First-principles data

Mo3Co3Ge2Si2 (Pm) was studied in PBEsol, where its atomic volume equals 13.7 Å³ per atom.
A (010) slab of ZrTi5N6 (C2/m) (13.7 Å film) was studied in MACE-MPA-0 (machine-learned potential), where its E_surf equals 2.61 J m⁻².